| Formula | Symmetry | System | Theory | Remark | Result |
|---|---|---|---|---|---|
| vacuum-separated HfO2 (011) slab containing 5 cation planes and constructed from the non-centrosymmetric orthorhombic structure (space group Pca2_1) | - | without surface passivation, polar axis along [001] | r2SCAN+rVV10 | not checked against measurements | ΔE_bulk of the parent phase relative to the m-phase (P21/c) 44.8 meV per cation; vacuum level of the positively polarized surface relative to the negatively polarized surface -1.55 eV |
| dissociative attachment process e + ZrHF → H⁻ + ZrF in the gas phase | - | - | CCSD(T)//ωB97X-D3(BJ) | not checked against measurements; a ground state's spin is unsure | thermochemical onset at 0 K 2.07 eV |
| TiCl(OH)2 → Ti(OH)2 + Cl (gas phase) | - | - | PBE0-D3(BJ)//ωB97X-D3(BJ) | not checked against measurements | bond dissociation energy at 0 K 4.82 eV |
| H atom loss from gas-phase VH2⁻ to give VH⁻ | - | - | ωB97M-V//ωB97X-D3(BJ) | not checked against measurements | dissociation energy D_0 2.68 eV |
| zinc-blende aluminum arsenide | F-43m, cubic | vanadium on the Al site | hybrid DFT (HSE06) | - | nearest-neighbor V-As distance (charge state 0) 2.47 Å; displacement of V from the lattice site in charge state 0 0.06 Å; nearest-neighbor V-As distance (charge state -1) 2.51 Å; displacement of V from the lattice site in charge state -1 0.09 Å |
| borophosphosilicate glass with three B and two P to 14 Si (modelled as Si28B6P4O75) | - | reaction P-O + H2O → P-OH + H-O of one molecule with one P-O bond, at one 1.56 Å bond picked as typical, with the attacked P bonded to 4 O, and the leaving O to 1 P and 1 Si at an angle of 147° to the bond | transition-state theory on r2SCAN+rVV10 | not checked against measurements; the glass is a bond-switching model; other bonds change too; may be several orders of magnitude too high; the highest of 2 saddles; the H passes by way of another atom; includes the molecule's move from another atom, where it may react more easily; a higher saddle may lie on the way; no tunnelling or back reaction | intrinsic rate constant at 25 °C with the molecule in place at the bond (log10 of the value in s⁻¹) -15.0 |
| α-cristobalite SiO2(101) with 4.9 single silanols per nm² | - | Hf atom (in C12H16HfN; bonded to N and 10 C, and to O of the surface) of the adsorbed product of the step O-Hf(MeCp)2(OMe)* + NH3 → O-Hf(MeCp)2(NH2)* + MeOH (earlier: Hf(MeCp)2Me(OMe) binds at O-H and loses Me as CH4), coverage 0.61 per nm² | r2SCAN ΔSCF on r2SCAN+rVV10 geometries | its lab check passed, but had no case like this; its calibration, in a metal, may not carry over; the product may have lower forms; less sure for a transition metal in a compound | E_B(Hf 4f7/2) (adsorbate-free surface E_vac = 0, calibrated to one experimental line) 21.60 eV |
| gaseous TiF2(NMe2)2⁻ | - | doublet, anion of: bis(dimethylamido)difluorotitanium | ωB97X-D3(BJ) | - | distance from the titanium centre to a ligand fluorine atom 1.883 Å; distance from the titanium centre to a ligand nitrogen atom 1.976 Å; F–Ti–F valence angle 114 deg; smallest ∠(F–Ti–N) 109 deg; maximum F–Ti–N valence angle 111 deg; N–Ti–N valence angle 103 deg |